- Be17Nb2 (space group R-3m, no. 166), r2SCAN structure: HSE ballistic conductance per area (across the (0001) plane) 0.515 ×10¹⁵ S/m², ballistic conductance per area (across the (10-10) plane) 0.480 ×10¹⁵ S/m², ballistic conductance per area (across the (11-20) plane) 0.477 ×10¹⁵ S/m², ballistic conductance per area (across the (10-11) plane) 0.497 ×10¹⁵ S/m²
- Rh3La (space group R-3m, no. 166), r2SCAN structure: r2SCAN with spin–orbit coupling ballistic conductance per area (across the (0001) plane) 0.502 ×10¹⁵ S/m², ballistic conductance per area (across the (10-10) plane) 0.599 ×10¹⁵ S/m², ballistic conductance per area (across the (11-20) plane) 0.613 ×10¹⁵ S/m², ballistic conductance per area (across the (10-11) plane) 0.594 ×10¹⁵ S/m²
- Cu2TlSe2 (space group I4/mmm, no. 139), r2SCAN structure: GGA-PBEsol ballistic conductance per area (across the (001) plane) 0.176 ×10¹⁵ S/m², ballistic conductance per area (across the (100) plane) 0.394 ×10¹⁵ S/m², ballistic conductance per area (across the (110) plane) 0.400 ×10¹⁵ S/m², ballistic conductance per area (across the (101) plane) 0.384 ×10¹⁵ S/m², ballistic conductance per area (across the (111) plane) 0.395 ×10¹⁵ S/m²
- RuSb (space group Pnma, no. 62), r2SCAN structure, axes b < a < c: GGA-PBEsol ballistic conductance per area (across the (001) plane) 0.558 ×10¹⁵ S/m², ballistic conductance per area (across the (100) plane) 0.524 ×10¹⁵ S/m², ballistic conductance per area (across the (010) plane) 0.709 ×10¹⁵ S/m², ballistic conductance per area (across the (110) plane) 0.686 ×10¹⁵ S/m², ballistic conductance per area (across the (101) plane) 0.509 ×10¹⁵ S/m², ballistic conductance per area (across the (011) plane) 0.713 ×10¹⁵ S/m²